Task: estimate the r2SCAN+rVV10 result for R-3m BaSiF6(11-20) on R-3c Al2O3(0001).
Answer: work of separation W_sep 0.874 J m-2, shortest interatomic distance across the interface 1.79 Å and interfacial dipole shift 1.06 eV